- ordered Mg$_{0.75}$Zn$_{0.25}$Pt (space group C2/m), In dopant on a Mg site ($\mathrm{In_{Mg}}$) (next to 8 Pt and 4 Zn), substitution level 1/12: DFT (PBEsol) (remark: doubtful) density of electronic states g(E) within roughly 0.4 eV on either side of the Fermi level 0.252 states/eV per atom
- PdPt$_3$W$_2$ (space group Pmm2), neutral O interstitial ($\mathrm{O_{i}}$), cell size N$_{atoms}$ = 36: hybrid DFT (HSE06) density of electronic states g(E) within roughly 0.4 eV on either side of the Fermi level 0.406 states/eV per atom